Simulation summary

* gas-phase dissociative electron attachment e⁻ + Ti(tBu)(OMe)3 → Ti(tBu)(OMe)2 + OCH3⁻: ωB97M-V//ωB97X-D3(BJ) (remark: not checked against measurements) thermodynamic threshold energy at 0 K 2.88 eV
* Al3 Ir1 (P6$_{3}$/mmc), free-standing 0.79 nm diameter [10-10] nanowire, wire stoichiometry Al$_{18}$Ir$_{6}$, 24 atoms in the 1D unit cell, temperature 300 K, axial current flow: RPBE on rescaled r2SCAN geometries (remark: not checked against measurements) ballistic conductance 3.73 G₀, specific ballistic conductance G$_{b}$/A 0.570 ×10¹⁵ S/m², per-area ballistic conductance ratio (G/A)/(G/A)_bulk 2.24, σ/σ$_{bulk}$ (same constant τ) 1.50